{"compound": "zinc-blende AsGa", "space_group": "No. 216", "system": "Si incorporated on the As sublattice, charge state -1", "method": "GGA-PBEsol", "Si-Ga bond length (4 nearest Ga atoms) [Å]": 2.38, "Si–Ga bond-stretching force constant (4 nearest Ga neighbours) [eV/Å²]": 7.6}